Compound; Symmetry; Case; Method; Remark; Result
K₄H₂ClBr; P2/m; neutral Fᵢ, 32-atom cell; LDA; doubtful; "net spin magnetic moment per cell 0.000 Bohr magnetons; max. atomic spin moment ms 0.000 Bohr magnetons"
Sc₆O; P-31m; neutral V(O), 28-atom cell, Sc-rich; WC; doubtful: it includes the strain energy of another functional's geometry; E_f 0.0 eV
Sc3MnNi2; P4/mmm; (110) surface, 6.6 Å film; HSE06; -; "density of states within about 0.2 eV of the Fermi energy 0.419 states/eV per atom; spin polarization near EF 7.47 %; max. atomic spin moment ms 4.345 Bohr magnetons"
InMnVF6; P312; neutral F vacancy, 27-atom cell; PBE0; doubtful; calculated largest gap near EF 2.168 eV